Simulation summary

DFT (PBEsol) predicts that a (001) film of Mg4Y3Cu2 (about 8 Å thick (on the ordered crystal's own axes), with La for the outermost Y) has a mean NN distance of 2.835 Å, an out-of-plane distance between the outermost atoms of 5.833 Å and a substituent–host nearest-neighbor distance in the film of 2.817 Å.